crystal; space group; system; method; calculated widest gap near the Fermi level [eV]; calculated gap between filled and empty levels [eV]; measured
ordered Na0.5Li0.5AuIBr2; #1; -; PW91; 1.398; 0.496; -
HfSiO4; #119; +1% biaxial strain in the (001) plane, indexed on the ordered cell; DFT (PBE); 4.742; 4.742; unstrained HfSiO4 (amorphous): band gap = 6.0 eV